Simulation summary

near-interface V_Ga-H defect in an Al2O3/GaN(0001) stack, 0.8 Å into the GaN from interface 1, the Ga face, (0001), of GaN against Al2O3 by HISS (remark: one site in one model; not checked against measurements) → E_bind of H (isolated-atom reference, positive = stable against loss of the atom), same charge -1 with and without the atom 4.97 eV, H removal energy referenced to the free atom at EF = (Ec + Ev)/2 of GaN (positive if bound) 4.97 eV
N_O with added H near the a-Al2O3/a-In3GaZn2O8 interface, 6.9 Å into the amorphous In3GaZn2O8 from interface 1 by HISS (remark: one site in one model; not checked against measurements) → E_bind of H (isolated-atom reference, positive = stable against loss of the atom), same charge 0 with and without the atom 5.05 eV, Eb(H) at EF = EC of a-In3GaZn2O8 (vs. free H atom, Eb > 0 means bound) 3.47 eV
N_O with added H near the a-Al2O3/a-InGaZn4O7 interface, 0.3 Å into the amorphous Al2O3 from interface 1 by r2SCAN (remark: one site in one model; includes a wider rearrangement of the stack; not checked against measurements) → E_bind of H (isolated-atom reference, positive = stable against loss of the atom), same charge 0 with and without the atom 4.37 eV
P_Si–H complex near the Si(001)/Al2O3 interface, 3.2 Å into the Si from interface 1, the upper (001) face of Si against Al2O3 by HISS (remark: one site in one model; includes a wider rearrangement of the stack; the passivant doesn't stay bonded at the defect; not checked against measurements) → E_bind (isolated H atom reference, EF = E_VBM(Si), > 0 if bound) 1.27 eV, dissociation energy to release a free H atom with the Fermi level at midgap of Si (positive if bound) 1.44 eV, hydrogen binding energy referenced to the free atom for a Fermi level at the silicon conduction band edge (positive when bound) 2.15 eV
Si on Ga's site with added H near the interface of Al2O3 on cation-terminated In0.5Ga0.5As(001), 3.7 Å into the In0.5Ga0.5As from interface 1, the upper cation-terminated (001) face of In0.5Ga0.5As against Al2O3 by r2SCAN (remark: one site in one model; includes a wider rearrangement of the stack; not checked against measurements) → E_bind of H (isolated-atom reference, positive = stable against loss of the atom), same charge 0 with and without the atom 2.30 eV
near-interfacial V_O (H added) in Si4O5N2/Si(001), 4.7 Å into the amorphous Si4O5N2 from interface 1 by r2SCAN (remark: one site in one model; not checked against measurements) → E_bind of H (isolated-atom reference, positive = stable against loss of the atom), same charge 0 with and without the atom 3.15 eV, dissociation energy to release a free H atom with the Fermi level at midgap of Si (positive if bound) 3.15 eV, hydrogen binding energy referenced to the free atom for a Fermi level at the silicon conduction band edge (positive when bound) 3.15 eV
•N≡Ga3 dangling bond with an added H, near the interface of Si3N4 on polar-face GaN, 1.0 Å into the GaN from interface 2, the N face, (000-1), of GaN against Si3N4 by HISS (remark: one site in one model; a lower structure may be missing; not checked against measurements) → E_bind of H (isolated-atom reference, positive = stable against loss of the atom), same charge 0 with and without the atom 4.88 eV, binding energy (BE) relative to gas-phase atomic H (EF − E_VBM = 0 in GaN, positive means bound) 4.88 eV, H removal energy referenced to the free atom at EF = (Ec + Ev)/2 of GaN (positive if bound) 4.62 eV, binding energy relative to an isolated H atom with the Fermi level at the conduction band minimum of GaN (positive = bound) 2.59 eV
W on Ga's site with added H near the interface of amorphous Al2O3 on β-Ga2O3(-201), 7.0 Å into the β-Ga2O3 from interface 1 by HISS (remark: one site in one model; the passivant doesn't stay bonded at the defect; not checked against measurements) → E_bind of H (isolated-atom reference, positive = stable against loss of the atom), same charge +3 with and without the atom 2.83 eV, binding energy (positive if bound) relative to a free H atom (Fermi level at mid-gap of β-Ga2O3) 2.40 eV